First-principles data

Task: estimate the HSE06 on r²SCAN geometries (VASP) result for Sb on Ge's site at the I3 (T2) stacking fault on (0001) in Ge (P63/mmc) (charge +1) (remark: not checked against measurements).
Answer: E$_{seg}$ at the site nearest the fault plane, negative for binding 0.007 eV